Simulation summary

* monoclinic HfO₂, sulfur-on-oxygen substitution paired with a tin-on-hafnium substitution (S(O)–Sn(Hf)), charge +2, on the O site with 3 Hf at 2.04 to 2.14 Å, atom: S with 1 O at 1.72 Å and 4 Hf at 2.48 to 3.30 Å, part of the defect: DFT (r2SCAN) ground-state partial charge on sulfur from Bader analysis -0.12 e
* 2H-MoS₂ [P6₃/mmc], selenium-on-sulfur substitution paired with a titanium-on-molybdenum substitution (Se(S)–Ti(Mo)), 2H polytype, at the measured lattice, charge -2: DFT (r2SCAN) average net Bader charge of 3 sulfur atoms at a distance of 2.5 Å from the defect centre -0.74 e, average net Bader charge of 2 molybdenum atoms at a distance of 2.6 Å from the defect centre 1.17 e, mean Bader charge on the 2 S atoms in the lower-valued of 2 groups at 3.4 Å from the defect centre -0.74 e, q_Bader(S) at 3.4 Å from the defect centre (mean of 2 atoms, higher-valued of 2 distinct sets there) -0.66 e, average net Bader charge of 2 molybdenum atoms at a distance of 3.4 Å from the defect centre 1.22 e, average net Bader charge of 2 sulfur atoms at a distance of 4.1 Å from the defect centre -0.65 e
* H/Si(111) (1 ML, one H on each top Si), S atom (in ClOS; bonded to O and Cl) of reacted SOCl2 (split into ClOS (on Si) and Cl (on Si)), coverage 0.87 per nm²: r²SCAN on r²SCAN+rVV10 geometries (remark: other products may be lower; less sure, as electrons probably drifted into a level that the hole pulls down) QTAIM charge of S in the presence of the core hole, including the hole's charge 0.71 e, Bader electrons gained by the adsorbate upon core-hole creation (overestimates the charge transfer) 0.36
* diamond-cubic Ge [Fd-3m], substitutional arsenic impurity paired with a substitutional sulfur impurity (As(Ge)–S(Ge)), at the measured lattice, charge +1, atom: S with 3 Ge at 2.37 to 2.38 Å, part of the defect: DFT (r2SCAN) ground-state partial charge on sulfur from Bader analysis -0.81 e